Simulation summary

Q: What does TASK on r2SCAN geometries give for ZnO:Y (P63mc, [Y] = 1.2×10²¹ cm⁻³, 2.78% of Zn sites) (periodically repeated neutral dopants, lattice constants fixed at the undoped r2SCAN values, no SOC) (remark: not checked against measurements)?
A: The EF − EC (undoped host with the same number of electrons in jellium) is 1.150 eV.

Task: estimate the LAK on r2SCAN geometries result for an O atom (bonded to 1 In, 1 Ga and 2 Zn; to 1 In, 1 Ga and 1 Zn without the defect; 3.09 Å from the defect) at interstitial H (charge -1; as H on metal; nearest metals Ga at 1.6 Å, Ga at 2.0 Å, In at 2.6 Å, Zn at 3.5 Å and Zn at 3.5 Å) in amorphous InGaZnO4 (cooled at 270 K/ps) (remark: such values missed their lab check; a learned potential made the glass; usually not the lowest form at this charge).
Answer: NQCC C_Q for ¹⁷O 2.05 MHz

Q: What does DFT (r2SCAN) give for substitutional phosphorus on the nitrogen site in wurtzite AlN [#186] (lowest formation energy configuration for each q) (remark: not checked against measurements)?
A: The relaxation volume in charge state 0 is 15.4 Å^3, the biaxial strain coefficient of the formation energy, (001) plane, tensile strain positive, charge state q = 0 is -303 meV/% and the formation energy change per unit tensile strain under [100] uniaxial stress, defect charge 0 is -108 meV/%.

Q: What does r2SCAN+rVV10 on rescaled rev-vdW-DF2 geometries give for an interstitial O atom in the subsurface layers of the Al/Rh-terminated RhAl(110) slab (weakest-bound of 8 O_ads per cell (10.6 nm⁻²) taken to its lowest-energy site with depth between 2.15 and 4.3 Å, the rest remaining O_ads) (remark: the same calculation in rev-vdW-DF2 missed its lab check on pure metals; the layer reconstructs the surface, and other reconstructions may be lower; a whole plane shifted sideways, so it may depend on the slab's size)?
A: The relative energy (on-surface oxygen taken as zero) is 4.21 eV.